DFT results

GaN, As–F complex (As_N–Fᵢ), charge 0, spin 1/2, about Cs symmetry, nucleus: Ga with 4 N at 1.97 to 2.01 Å and 1 F at 2.04 Å, 3.79 Å from the atom with the most spin, mean of 2 alike by PBEsol on HSE06 geometries (remark: this charge is never the stable one) → quadrupole coupling eQVzz/h of ⁶⁹Ga -5.90 MHz, net spin on the atom (in its Voronoi cell) -0.001 electrons
beta-Ga2O3 (space group C2/m), In on Ga's site next to Mg on Ga's site, charge +1, spin 1, on the Ga site with 6 O at a mean 2.00 Å and the Ga site with 6 O at a mean 2.00 Å, about C1 symmetry, nucleus: Ga with 4 O at 1.81 to 1.91 Å, 3.65 Å from the atom with the most spin by DD-PBE0 on HSE06 geometries → quadrupole coupling eQVzz/h of ⁶⁹Ga 32.8 MHz, net spin on the atom (in its Voronoi cell) -0.005 electrons